With GW (G0W0@r2SCAN), we obtain for B2O5SrZn (C2, no. 5) a calculated Eg of 6.7 eV.
Calculations on Ag5Ga2Al4 (C2/m) with r2SCAN yield a calculated Eg of 0.0 eV.